{"formula": "initially bare Ag(111), after adsorbing 10.4 H per nm²", "case": "0.86 nm² cell", "xc": "rev-vdW-DF2//r2SCAN+rVV10", "remark": "r2SCAN+rVV10 missed its lab check on level shifts", "WF [eV]": 5.01, "change in surface work function compared with the surface before modification [eV]": 0.27}
{"formula": "an adlayer of atomic N on Al/Cu-terminated θ-CuAl2(101)", "case": "1.41 nm² cell", "xc": "rev-vdW-DF2", "remark": "the surface itself rearranges; may be far too high, as forms that rebuild the surface were set aside", "Φ at 10.7 adsorbates per nm² [eV]": 4.16, "average net Bader charge on each adsorbate at 10.7 nm^-2 [e]": -2.18, "Φ at 11.4 adsorbates per nm² [eV]": 4.50, "average net Bader charge on each adsorbate at 11.4 nm^-2 [e]": -2.14, "Φ at 12.1 adsorbates per nm² [eV]": 4.52, "average net Bader charge on each adsorbate at 12.1 nm^-2 [e]": -2.15}
{"formula": "F adsorbed on clean ZrN(100), coverage 14.3 nm⁻²", "case": "lateral cell area of 0.84 nm²", "xc": "rev-vdW-DF2//r2SCAN+rVV10", "remark": "a rebuilt layer, which a real surface needn't reach; the slab may be too thin", "WF [eV]": 6.09, "change in surface work function compared with the surface before modification [eV]": 3.36}
{"formula": "initially bare Ta(110), after adsorbing 13.0 O per nm²", "case": "0.92 nm² cell", "xc": "RPBE//r2SCAN+rVV10", "remark": "r2SCAN+rVV10 missed its lab check on level shifts", "WF [eV]": 4.63, "change in surface work function compared with the surface before modification [eV]": 0.00}
{"formula": "TiSi₂", "sg": "Fddd", "case": "freestanding [001]-oriented nanowire, 1.28 nm in diameter,, a < b < c setting, 78 atoms per wire unit cell, composition Ti₂₆Si₅₂", "xc": "r²SCAN", "remark": "this method missed its lab check on elements' work functions; partly reconstructed from the ideal cut; magnetic here, unlike the bulk, perhaps spuriously", "work function Φ [eV]": 3.85}
{"formula": "adlayer of CH₃CH(CH₂)CH₃ on the Al-terminated (100) surface of NiAl", "case": "simulation cell of 1.0 nm² in the surface plane", "xc": "rev-vdW-DF2", "remark": "a forced packing, past saturation", "Φ at 6.0 adsorbates per nm² [eV]": 3.65, "average net Bader charge on each adsorbate at 6.0 nm^-2 [e]": -0.74, "Φ at 7.0 adsorbates per nm² [eV]": 3.58, "average net Bader charge on each adsorbate at 7.0 nm^-2 [e]": -0.74, "Φ at 8.0 adsorbates per nm² [eV]": 3.68, "average net Bader charge on each adsorbate at 8.0 nm^-2 [e]": -0.73}
{"formula": "Au", "sg": "Fm-3m", "case": "free-standing 1.19 nm thick (111) film, 5 atomic layers, with 6.8 N atoms/nm² adsorbed in an ordered layer on the top face", "xc": "PBEsol on rescaled r2SCAN geometries", "remark": "this method missed its lab check on elements' work functions", "work function Φ averaged over both faces [eV]": 5.66}
{"formula": "N adsorbed on clean RuAl(110), coverage 8.0 nm⁻²", "case": "lateral cell area of 1.00 nm²", "xc": "rev-vdW-DF2//r2SCAN+rVV10", "remark": "a rebuilt layer, which a real surface needn't reach; r2SCAN+rVV10 missed its lab check on level shifts; r2SCAN+rVV10's magnetism here may be an artefact", "WF [eV]": 4.88, "change in surface work function compared with the surface before modification [eV]": -0.05}
{"formula": "Rh", "sg": "Fm-3m", "case": "free-standing 3.95 nm thick (111) film, 18 atomic layers", "xc": "RPBE on rescaled r2SCAN geometries", "remark": "this method missed its lab check on elements' work functions", "work function Φ [eV]": 4.95}
{"formula": "NbAs", "sg": "I4₁md", "case": "self-supporting film (orientation (100), thickness 0.69 nm), 4 atomic planes, ordered array of 2.4 F adatoms per nm² on the upper surface", "xc": "r²SCAN", "remark": "this method missed its lab check on elements' work functions", "work function Φ averaged over both faces [eV]": 4.57}
{"formula": "CH₃O on Ir(100)", "case": "simulation cell of 1.19 nm² in the surface plane", "xc": "rev-vdW-DF2", "remark": "a forced packing, past saturation", "Φ at 10.9 adsorbates per nm² [eV]": 3.42, "average net Bader charge on each adsorbate at 10.9 nm^-2 [e]": -0.43}
{"formula": "W(110) surface carrying 10.6 adsorbed nitrogen atoms per nm², with no termination before adsorption", "case": "lateral cell area of 0.85 nm²", "xc": "rev-vdW-DF2//r2SCAN+rVV10", "remark": "a rebuilt layer, which a real surface needn't reach; r2SCAN+rVV10 missed its lab check on level shifts", "WF [eV]": 4.87, "change in surface work function compared with the surface before modification [eV]": -0.13}
{"formula": "Ru(101̄0) surface carrying 6.5 adsorbed bromine atoms per nm², with no termination before adsorption", "case": "lateral cell area of 0.92 nm²", "xc": "rev-vdW-DF2//r2SCAN+rVV10", "remark": "r2SCAN+rVV10 missed its lab check on level shifts; r2SCAN+rVV10's magnetism here may be an artefact", "WF [eV]": 4.78, "change in surface work function compared with the surface before modification [eV]": -0.24}
{"formula": "initially bare cubic TaN(100), after replacing 7.8 N per nm² by 2 O each", "case": "0.77 nm² cell", "xc": "r2SCAN+rVV10", "remark": "a rebuilt layer, which a real surface needn't reach; r2SCAN+rVV10's magnetism here may be an artefact; the slab may be too thin; the starting surface has a lower form", "WF [eV]": 4.86, "change in surface work function compared with the surface before modification [eV]": 1.74}
{"formula": "Nb3Al", "sg": "Pm-3n", "case": "free-standing 0.2 nm thick (100) film, 1 atomic layer, both faces Al/Nb-terminated", "xc": "PBEsol on rescaled r2SCAN geometries", "remark": "this method missed its lab check on elements' work functions", "work function Φ [eV]": 4.39}
{"formula": "ScAl", "sg": "Pm3̄m", "case": "self-supporting film (orientation (100), thickness 1.86 nm), 11-atomic-layer slab with two Al-terminated surfaces", "xc": "PBEsol on rescaled r2SCAN geometries", "remark": "this method missed its lab check on elements' work functions", "work function Φ [eV]": 3.84}
{"formula": "PdSi", "sg": "Pnma", "case": "self-supporting film (orientation (010), thickness 1.38 nm), 8-atomic-layer-thick film", "xc": "r²SCAN", "remark": "this method missed its lab check on elements' work functions", "work function Φ [eV]": 4.70}
{"formula": "AuAl₂", "sg": "Fm3̄m", "case": "self-supporting film (orientation (110), thickness 0.85 nm), 4-atomic-layer-thick film", "xc": "PBEsol on rescaled r2SCAN geometries", "remark": "this method missed its lab check on elements' work functions", "work function Φ [eV]": 4.61}
{"formula": "Al₃Ir", "sg": "P6₃/mmc", "case": "freestanding [101̄0]-oriented nanowire, 0.46 nm in diameter,, 8 atoms per unit cell, composition Al₆Ir₂", "xc": "r²SCAN", "remark": "this method missed its lab check on elements' work functions; partly reconstructed from the ideal cut; magnetic here, unlike the bulk, perhaps spuriously", "work function Φ [eV]": 3.70}
{"formula": "Pt₂Al₃", "sg": "P3̄m1", "case": "freestanding [21̄1̄0]-oriented nanowire, 0.76 nm in diameter,, 12 atoms per unit cell, composition Al₇Pt₅", "xc": "r²SCAN", "remark": "this method missed its lab check on elements' work functions", "work function Φ [eV]": 4.42}